RuIr2Ge7 (I4/mmm) | r²SCAN | calculated E_g 0.00 eV
Ti4Si2Te (Cmce) | r²SCAN | net magnetization 0.00 Bohr magnetons per atom
Cs2MgO2 (Ibam), (110) surface | r²SCAN | VBM depth below vacuum (semi-local functional) 1.60 eV | electron affinity χ from a semilocal functional -0.96 eV
Sn3Mo4Hf4CaB12 (P-3m1) | PBEsol | mass density 8.87 g/cc | energy above the lowest-energy combination of other phases 101 meV atom⁻¹ | total density of states (TDOS) at E_F 0.26 per eV per atom
TcCrAcNaO6 (Cm) | HSE06 | average volume per atom 11.7 Å3/atom
TiSr2BaO5 (P4/ncc) | r2SCAN+U | mass density 5.11 g/cc | energy above the lowest-energy combination of other phases 24 meV atom⁻¹
Bi3NaO3SICl (001) surface (Pmma) | r2SCAN+rVV10 | surface energy γ 0.12 J/m²
NaBiTi2O6 (Pmc21) | r2SCAN+U | net magnetization 0.00 Bohr magnetons per atom
InHfB (P-3m1) | r²SCAN | mass density 10.32 g/cc | energy above the lowest-energy combination of other phases 91 meV atom⁻¹ | cohesive energy 5.56 eV atom⁻¹ | total density of states (TDOS) at E_F 0.47 per eV per atom
sodium disilicate (Na2Si2O5) (I4/m) | r²SCAN | heat of formation -2.66 eV atom⁻¹ [experiment: Na2Si2O5 (phase not stated): formation enthalpy = -2398 kJ/mol (298 K)]
NiHfH3 (021) surface (Cmcm) | RPBE | ΔE_ads(CO) at the RPBE level -1.05 eV
Ti11IrO24 (C2) | r2SCAN+U (remark: the magnetic order is undecided) | highest magnetic moment on any atom 0.44 μB | magnetization 0.03 T | energy advantage of parallel spin alignment over the best alternative arrangement -0.4 meV per magnetic atom
Ta2TlKTe2O12 (112) surface (Imm2) | r²SCAN (remark: may be polar) | surface energy γ 1.12 J/m²
Mo3ZrN6 (Pmn2_1) | r²SCAN | shear elastic modulus 180 GPa | modulus of elasticity 445 GPa
In8NiSe6 (110) surface (Pnnm), spin polarisation off | r2SCAN+rVV10 | surface energy γ 0.53 J/m²
magnesium telluromolybdate (MgMoTeO6) (P2_12_12) | r2SCAN+rVV10 | calculated direct band gap 3.39 eV